Ga2VI8 in C2/m
functional: r2SCAN+U+rVV10 shifted to the HSE06 gap
theoretical energy difference ΔE (absorption onset minus band gap): 0.49 eV
photon energy at which the direct absorption coefficient reaches 10 μm⁻¹: 3.67 eV
linear absorption coefficient (direct transitions, 589 nm): 0.00 per μm
η_max of an ideal 0.5 μm thick solar cell (direct transitions only): 5.1 %

AgCu2Se2 in C2/c
functional: hybrid DFT (HSE06)
theoretical bandgap energy: 0.00 eV